{"formula": "O-Mo(NtBu)2(NMe2)* on amorphous SiO2 (4.1 OH nm⁻²) formed from (tBuN)2(NMe2)2Mo and O-H* by HNMe2 elimination", "case": "reaction Mo(NtBu)2(NMe2)* + H2 → MoH(NtBu)2* + HNMe2, 1.45 nm² supercell, gas pressure 10 Pa", "xc": "transition-state theory on optB88-vdW//r2SCAN+rVV10", "remark": "not checked against measurements; one patch of a glass that a learned potential made; the slab has a lower form", "kB T² d ln k/dT for the reaction from the adsorbed state at 250 °C [eV]": 1.28, "log10 of the rate constant from the adsorbed state in s⁻¹ at 250 °C": -2.1, "log10 of the rate constant of the reverse reaction in s⁻¹ at 250 °C": 2.2, "Ea,des of the gaseous product at 250 °C (Arrhenius) [eV]": 0.91, "base-10 logarithm of the product desorption rate constant in s⁻¹ at 250 °C": 8.7, "log10 of the reaction probability per impingement at T = 250 °C": -14.5}